First-principles data

| Compound | Symmetry | Case | Theory | Remark | Result |
|---|---|---|---|---|---|
| Pd2InSb | P21/c | (100) face, film thickness 7.9 Å | r2SCAN+SOC | doubtful: it includes the strain energy of another functional's geometry | surface energy per unit area 1.15 J/m2 |
| Sb2SeTe2 | - | neutral Sb vacancy (next to 2 Se and 4 Te) in a sheet, 20-atom cell | DFT-LDA | doubtful | work function φ 5.14 eV |
| V3Mo2Cr4 | P-3m1 | (10-10) face, film thickness 10.8 Å | N12 | doubtful: it includes the strain energy of another functional's geometry | surface energy per unit area 3.49 J/m2 |
| MoCoP | Pnma | (100) surface, 11.5 Å film | TASK | - | theoretical electronic band gap 0.00 eV |
| YRuSb2 | P4/nmm | - | HSE | - | theoretical electronic band gap 0.00 eV |
| double perovskite NaBa2O6I | - | - | GGA-PBEsol | - | ΔHf -1.80 eV atom⁻¹ |
| Ti3Sn | I4/mmm | (100) face, film thickness 8.0 Å | DFT-LDA | - | work function φ 4.09 eV |
| GaAl2N2P | P3m1 | C substituting for N (site 1 of 4), 25% C | HSE | - | density of electronic states g(E) within roughly 0.4 eV on either side of the Fermi level 0.117 states/eV per atom |
| TlCO2H | Pnna | (001) face, film thickness 5.8 Å | HSE | - | VBM depth below vacuum 7.18 eV |
| AlNbO4 (aluminum niobate) | P2 | - | r²SCAN | - | ΔHf -2.91 eV atom⁻¹ |
| Rh2Zn | I4/mmm | - | GGA-PBEsol | - | mean atomic volume 13.5 A^3/atom |
| TiCu2 | P6/mmm | Zr substituting for Ti, 1 in 9 | HSE | - | ΔE_sub -0.06 eV |